Computed values

Calculations on the 180° domain wall on (10-10) in wurtzite Ga0.750Y0.250N (the zigzag inversion boundary IDB*, one random arrangement of 216 sites) with r2SCAN+rVV10 yield an avg. Ga bond length, mid-domain of 1.971 Å, an avg. Y bond length, mid-domain of 2.255 Å, a Ga mean bond length (domain wall) of 1.963 Å and an Y mean bond length (domain wall) of 2.266 Å.

Calculations on a rutile TiO2 supercell (8 formula units) containing 1 oxygen vacancy and 2 Ga substituting for Ti (lowest arrangement found, (110) film at 0% biaxial strain, space group Cm) with r2SCAN+rVV10 (remark: not checked against measurements; for one orientation of the dopants) yield an avg. bond distance for Ga of 1.922 Å, a minimum bond length around Ga of 1.870 Å, a CN_eff(Ga) of 4.9, a greatest distance of any Ga atom from its ideal site of 0.37 Å, an avg. bond distance for Ti of 1.940 Å and a minimum bond length around Ti of 1.745 Å.

With r2SCAN+rVV10, we obtain for anatase TiO2 co-doped with 1 Ga on Ti and 1 Cl on O sites per 8 formula units (lowest arrangement found, stress-free, space group P1) (remark: not checked against measurements) an avg. bond distance for Ga of 1.913 Å, a minimum bond length around Ga of 1.875 Å, a CN_eff(Ga) of 4.2, a greatest distance of any Ga atom from its ideal site of 0.63 Å, an avg. bond distance for Ti of 1.908 Å and a minimum bond length around Ti of 1.797 Å.

Calculations on the (31-40) 180° domain wall in wurtzite GaP (an IDB* with a kink every 3½ cells, whose step moves those kinks, at -3% biaxial strain across the polar axis) with r2SCAN+rVV10 yield an avg. Ga bond length, mid-domain of 2.318 Å, a Ga mean bond length (domain wall) of 2.307 Å and a mean bond length about Ga atoms at the energy maximum along the wall-migration path of 2.304 Å.

With r2SCAN+rVV10, we obtain for rutile TiO2 with 1 Ga_Ti and 1 H_i per 8-f.u. cell (lowest arrangement found, stress-free, space group P1) (remark: not checked against measurements) an avg. bond distance for Ga of 1.979 Å, a minimum bond length around Ga of 1.962 Å, a CN_eff(Ga) of 6, a greatest distance of any Ga atom from its ideal site of 0.02 Å, an avg. bond distance for Ti of 1.947 Å and a minimum bond length around Ti of 1.825 Å.

With r2SCAN+rVV10, we obtain for the (21-30) 180° domain wall in wurtzite GaN (an IDB* with a kink every 2½ cells, whose step moves those kinks, at -4% biaxial strain across the polar axis) an avg. Ga bond length, mid-domain of 1.906 Å, a Ga mean bond length (domain wall) of 1.896 Å and a mean bond length about Ga atoms at the energy maximum along the wall-migration path of 1.892 Å.

With r2SCAN+rVV10, we obtain for the (11-20) 180° domain wall in wurtzite Ga0.625Sc0.375N (the armchair inversion boundary, one random arrangement of 240 sites) an avg. Ga bond length, mid-domain of 1.963 Å, an avg. Sc bond length, mid-domain of 2.079 Å, a Ga mean bond length (domain wall) of 1.961 Å and a Sc mean bond length (domain wall) of 2.079 Å.

With r2SCAN+rVV10, we obtain for the (10-10) 180° domain wall in wurtzite Ga0.815Sc0.185N (the zigzag inversion boundary IDB*, one random arrangement of 216 sites) an avg. Ga bond length, mid-domain of 1.953 Å, an avg. Sc bond length, mid-domain of 2.071 Å, a Ga mean bond length (domain wall) of 1.948 Å and a Sc mean bond length (domain wall) of 2.073 Å.

With r2SCAN+rVV10, we obtain for a perovskite SrTiO3 supercell of 8 formula units with 1 Ti replaced by Ga and another 1 by Nb (lowest arrangement found, stress-free, space group P1) (remark: not checked against measurements) an avg. bond distance for Ga of 1.977 Å, a minimum bond length around Ga of 1.972 Å, a CN_eff(Ga) of 6, a greatest distance of any Ga atom from its ideal site of 0.02 Å and a greatest distance of any O atom from its ideal site of 0.28 Å.

With r2SCAN+rVV10, we obtain for the 180° domain wall on (21-30) in wurtzite Ga0.870Sc0.130N (an IDB* with a kink every 2½ cells, whose step moves those kinks, one random arrangement of 216 sites) an avg. Ga bond length, mid-domain of 1.951 Å, an avg. Sc bond length, mid-domain of 2.064 Å, a Ga mean bond length (domain wall) of 1.947 Å and a Sc mean bond length (domain wall) of 2.060 Å.

Calculations on the 180° domain wall on (21-30) in wurtzite Ga0.685Sc0.315N (an IDB* with a kink every 2½ cells, whose step moves those kinks, one random arrangement of 216 sites) with r2SCAN+rVV10 yield an avg. Ga bond length, mid-domain of 1.962 Å, an avg. Sc bond length, mid-domain of 2.073 Å, a Ga mean bond length (domain wall) of 1.961 Å and a Sc mean bond length (domain wall) of 2.067 Å.